Simulation summary

## monoclinic HfO2, fluorine incorporated on the oxygen sublattice adjacent to aluminum incorporated on the hafnium sublattice (FO–AlHf), charge +1, spin 1/2, on the O site with 3 Hf at a mean 2.08 Å, about C1 symmetry, nucleus: O with 3 Hf at 2.05 to 2.15 Å, 2.67 Å from the atom with the most spin
PBEsol on HSE06 geometries results
remark: a lower, rearranged state exists
isotropic ¹⁷O hyperfine coupling a: -7.47 MHz
axial ¹⁷O hyperfine coupling b (A∥ = a + 2b): -16.0 MHz
net spin on the atom (in its Voronoi cell): 0.103 electrons

## c-Si, carbon at an interstitial site (C_i), charge 0, atom: Si with 4 Si at 2.33 to 2.36 Å, 3.3 Å from the defect
r2SCAN ΔSCF results
remark: such values missed their lab check; one k-point can split like atoms by about 0.3 eV; the frozen core may make Si's shifts 10 to 20% too large
core-level Si 2p binding-energy shift (relative to the perfect crystal): -0.24 eV
initial-state part of the Si 2p shift (relative to the perfect crystal): -0.21 eV
final-state (screening) part of the Si 2p shift (relative to the perfect crystal): -0.03 eV